First-principles data

Crystal	Space group	System	Method	Calculated energy band gap [eV]	experiment
La6In2GaGe (lanthanum indium gallium germanide)	#22	-	LDA (VWN)	0.00	-
Au-Pd-In-Sn compound AuPd2InSn2	-	(10-10)-oriented film, ca. 12 Å thick, in the ordered crystal's own setting	vdW-DF2	0.00	-
FeBiO4 (iron bismuth oxide)	#109	(110) surface, t_film = 9.7 Å	DFT-HSE06	0.84	-
HfTa3C2As2	P3m1	(11-20) surface, 5.0 Å film	HISS	0.00	-
KLi2As (potassium lithium arsenide)	#59	-	AM05	0.74	-
Ba2Sr6Ca	C2/m	-	r²SCAN+SOC	0.00	-
AgCu	P4/nmm	(001) surface, 14.0 Å film	HISS	0.00	-
Ga2SiO	#43	-	DFT-HSE06	0.41	-
FrAsSe3(100) surface	#4	t_film = 4.9 Å	DFT-HSE06	1.29	-
Bi4S3OTe2	#21	-	PBEsol+D3(BJ)	0.00	-
Co3Si (cobalt silicide)	#140	(101) surface, t_film = 6.0 Å	HSEsol	0.00	bulk Co3Si (phase not stated): band gap = 0 eV (metallic, no gap)
Fe-Pt-Pd compound Fe4Pt3Pd2	#12	(001) surface, t_film = 7.7 Å	HSE12s	0.00	-
Ga5P2As2Sb	C2	(100) surface, 17.9 Å film	DFT (LDA)	0.99	-
ordered Ta0.5Nb0.5Pd3	#187	-	DFT-HSE06	0.00	-
CsYSnCl6	P312	(11-20) surface, 3.6 Å film	DFT-HSE06	4.01	-
ordered Cd0.75Zn0.25S0.75Te0.25	#156	-	DFT-PBEsol	0.00	-
ZrFeSb (zirconium iron antimonide)	#186	(11-20) surface, t_film = 10.8 Å	HISS	0.00	-
KInTe2	I4/mcm	-	DFT-HSE06	1.81	-
Ca-Ag-Zn compound Ca3Ag2Zn	#65	(100) surface, t_film = 12.8 Å	rev-vdW-DF2	0.00	-
Sn2HgS3 (tin mercury sulfide)	#139	(100) surface, t_film = 3.9 Å	r²SCAN+SOC	1.67	-
ordered CdS0.2Te0.8(010) surface	#8	t_film = 6.8 Å	N12	1.56	-
Mg-Hf-Ir compound MgHf5Ir6	#71	(001) surface, t_film = 19.6 Å	HSEsol	0.00	-
PbF3 (lead fluoride)	#139	-	DFT-PBEsol	1.78	-
CaAg2SiSe4(100) surface	#23	t_film = 3.5 Å	DFT-r2SCAN	2.34	-